DFT results

r2SCAN+rVV10 gives KSb in P2_1/c, no. 14 a hole effective mass in the heaviest direction of 8.15 m0, a vertical energy spacing from the valence band edge to the next band below of 0.13 eV, a minimum interband spacing to the next-higher band over near-edge electron states of 0.36 eV, a minimum energy spacing between the highest and second-highest valence bands near the band edge of 0.00 eV and a conduction-band complexity factor of 1.9.
a calculation of effective masses (r2SCAN on HSE06's structure, without spin-orbit coupling) predicts that CuBa2LiH6 in P4/mmm, no. 123 has a minimum eigenvalue of the hole effective-mass tensor of 0.27 m0, a hole effective mass in the heaviest direction of 0.91 m0, a vertical energy spacing from the valence band edge to the next band below of 0.81 eV, a minimum interband spacing to the next-higher band over near-edge electron states of 0.03 eV, a minimum energy spacing between the highest and second-highest valence bands near the band edge of 0.71 eV and a larger of the average electron and hole effective masses in r2SCAN of 0.55 m0.